compound  space group  system  method  result
Fe2PbSi  P4/mmm  -  MACE-MPA-0 (machine-learned potential)  cell volume per atom 15.8 A^3/atom
Hf4Mo3  R-3m  on the lattice of Nb4Mo3  SevenNet-0 (machine-learned potential)  G$_{H}$ 10.36 GPa; E$_{VRH}$ 30.56 GPa; elastic stiffness constant C$_{11}$ 231.7 GPa; elastic stiffness constant C$_{12}$ 216.3 GPa; elastic stiffness constant C$_{13}$ 187.4 GPa; elastic stiffness constant C$_{33}$ 217.9 GPa
chalcopyrite CdSiAs$_{2}$  -  (100) in-plane biaxial strain of -1.5%  PET-OMat-S (machine-learned potential)  cell volume per atom 24.4 A^3/atom
Cu$_{2}$PbSrAs$_{2}$  P-3m1  -  DFT-r2SCAN  mass per unit volume 7.225 g/cc; nearest-neighbor distance averaged over all atoms 2.681 Å; lattice parameter along the a axis 4.197 Å; cell length c 8.614 Å; average nearest-neighbor distance at the 12-coordinate Pb site 3.214 Å